Simulation summary

Compound & Space group & Case & Theory & Result \\
\hline
KBaTi2O6 & Fm-3m & - & DFT-PBEsol & formation energy per atom -2.8 eV atom⁻¹ \\
MgHg2Zn3Te6 & P3m1 & -3.6% [0001] uniaxial strain, lateral dimensions fixed & DFT-r2SCAN & strain energy E_s 11.35 meV atom⁻¹; σ_uniaxial (tensile > 0) -3.257 GPa \\